DFT results

2-atom Ag nanocluster on a bare rutile TiO₂(110) support, lowest-energy isomer identified, without surface reaction | HSE06+D3(BJ)//r2SCAN+rVV10 (remark: the same calculation in r2SCAN+rVV10 missed its lab check; depends on the slab's thickness) | Eb/n relative to isolated gas-phase atoms (positive = bound) 1.70 eV
a 5-atom Mn cluster on α-cristobalite SiO2(101) with 2.4 OSiMe3 and 2.4 OH per nm², lowest form found, unreacted with the surface | rev-vdW-DF2 (remark: the same calculation in r2SCAN+rVV10 missed its lab check; may include a change of the surface itself; an atom lies within the surface; rests on an intact structure that is metastable against reacting with the surface) | Eb/n relative to isolated gas-phase atoms (positive = bound) 1.43 eV | splitting energy into 3-atom + 2-atom adsorbed clusters 3.06 eV